First-principles data

CaMgC4 (Cmmm) / PET-MAD-S 1.6 (machine-learned potential) / formation energy per atom: 0.05 eV/atom
Pt2PdSb2 (R-3m), uniaxially strained by +2% along [1-100], zero transverse strain / r2SCAN / wavenumber of the lowest-lying optical phonon at the Brillouin zone centre (negative if imaginary): 58.81 cm^-1